{"compound": "the gas-phase dissociative electron attachment e⁻ + SiCl(OMe) → Si(OMe) + Cl⁻", "method": "ωB97M-V//ωB97X-D3(BJ)", "remark": "not checked against measurements", "thermochemical threshold at 0 K [eV]": 1.17}
{"compound": "the gas-phase dissociative ionization e⁻ + B(GeH3)Cl2 → B(GeH3)Cl + Cl⁺ + 2 e⁻", "method": "CCSD(T)//ωB97X-D3(BJ)", "remark": "not checked against measurements", "thermochemical threshold at 0 K [eV]": 17.95}
{"compound": "gas-phase dissociative electron attachment e⁻ + SiH2(vinyl) → SiH(vinyl) + H⁻", "method": "PBE0-D3(BJ)//ωB97X-D3(BJ)", "remark": "not checked against measurements", "thermochemical threshold at 0 K [eV]": 2.33}
{"compound": "electron-attachment-induced fragmentation of vapor-phase ReBr2 into ReBr⁻ and neutral Br", "method": "PBE0-D3(BJ)//ωB97X-D3(BJ)", "remark": "not checked against measurements", "thermochemical threshold at 0 K [eV]": 2.43}
{"compound": "gas-phase ion-pair dissociation e⁻ + HfCl(NH2) → Hf(NH2)⁺ + Cl⁻ + e⁻", "method": "CCSD(T)//ωB97X-D3(BJ)", "remark": "not checked against measurements; the spin-orbit correction may lower a closed shell slightly too much", "thermochemical threshold at 0 K [eV]": 8.03}
{"compound": "gas-phase ion-pair formation e⁻ + Zr(OMe)4 → Zr(OMe)3⁺ + OCH3⁻ + e⁻", "method": "B2GP-PLYP-D3(BJ)//ωB97X-D3(BJ)", "remark": "not checked against measurements", "thermochemical threshold at 0 K [eV]": 9.23}
{"compound": "loss of neutral GaCl2 on electron ionization of gaseous GaCl2(OCH2CF3) to leave a rearranged OCH2CF3⁺ cation and 2 free electrons", "method": "B2GP-PLYP-D3(BJ)//ωB97X-D3(BJ)", "remark": "not checked against measurements", "thermochemical threshold at 0 K [eV]": 11.66}
{"compound": "gas-phase dissociative electron attachment e⁻ + Al(OEt)2 → Al(OEt) + OEt⁻", "method": "ωB97M-V//ωB97X-D3(BJ)", "remark": "not checked against measurements", "thermochemical threshold at 0 K [eV]": 0.90}
{"compound": "gas-phase dissociative ionization e⁻ + MoCl4(NCMe)2 → MoCl4(NCMe) + MeCN⁺ + 2 e⁻", "system": "NCMe: acetonitrile", "method": "B2GP-PLYP-D3(BJ)//ωB97X-D3(BJ)", "remark": "not checked against measurements", "thermochemical threshold at 0 K [eV]": 12.63}
{"compound": "gas-phase dissociative ionization e⁻ + IrMeCl3 → IrCl3⁺ + CH3 + 2 e⁻", "method": "CCSD(T)//ωB97X-D3(BJ)", "remark": "not checked against measurements; a ground state's spin is unsure", "thermochemical threshold at 0 K [eV]": 11.69}
{"compound": "electron-attachment-induced fragmentation of vapor-phase AlCl2(AsH3) into AlCl(AsH3)⁻ and neutral Cl", "method": "r²SCAN-D4//ωB97X-D3(BJ)", "remark": "not checked against measurements", "thermochemical threshold at 0 K [eV]": 3.15}
{"compound": "gas-phase ion-pair formation e⁻ + WOF4(NHMe2) → WF4(NHMe2)⁺ + O⁻ + e⁻", "method": "B2GP-PLYP-D3(BJ)//ωB97X-D3(BJ)", "remark": "not checked against measurements", "thermochemical threshold at 0 K [eV]": 13.22}
{"compound": "the gas-phase dissociative ionization e⁻ + AlI3 → AlI2 + I⁺ + 2 e⁻", "method": "PBE0-D3(BJ)//ωB97X-D3(BJ)", "remark": "not checked against measurements", "thermochemical threshold at 0 K [eV]": 13.64}
{"compound": "gas-phase dissociative ionization e⁻ + MeOH → CH2OH⁺ + H + 2 e⁻", "system": "parent molecule: methanol", "method": "r²SCAN-D4//ωB97X-D3(BJ)", "thermochemical threshold at 0 K [eV]": 11.59}
{"compound": "gas-phase DI channel e⁻ + GaFBr → 2e⁻ + GaF⁺ + Br", "method": "CCSD(T)//ωB97X-D3(BJ)", "remark": "not checked against measurements", "thermochemical threshold at 0 K [eV]": 11.88}
{"compound": "gas-phase ion-pair formation e⁻ + HfCl2(OiPr) → HfCl(OiPr)⁺ + Cl⁻ + e⁻", "method": "PBE0-D3(BJ)//ωB97X-D3(BJ)", "remark": "not checked against measurements", "thermochemical threshold at 0 K [eV]": 8.23}